Calculated properties

α-cristobalite SiO2(101) with 4.9 single silanols per nm², C atom (in C12H29HfO4; bonded to H, O and 2 C; C-O 1.43 Å, C-C 1.52 Å; one of 3 alike) of reacted Hf(OiPr)4 (turned into C12H29HfO4 (with H from the slab, on O)), coverage 0.61 per nm² / r²SCAN ΔSCF on r²SCAN+rVV10 geometries (remark: not checked against measurements; other products may be lower) / core-level C 1s binding-energy shift (relative to C bonded to H, O and 2 C in gaseous Hf(OiPr)4) -0.37 eV / initial-state part of the C 1s shift (relative to C bonded to H, O and 2 C in gaseous Hf(OiPr)4) 0.29 eV / final-state (screening) part of the C 1s shift (relative to C bonded to H, O and 2 C in gaseous Hf(OiPr)4) -0.66 eV